First-principles data

BiBrCl5HgRb in P1 / LAK (remark: doubtful: it includes the strain energy of another functional's geometry) / energy relative to the composition-weighted average of RbHgBiBr6 and RbHgBiCl6 in their P312 forms: -3.859 meV/atom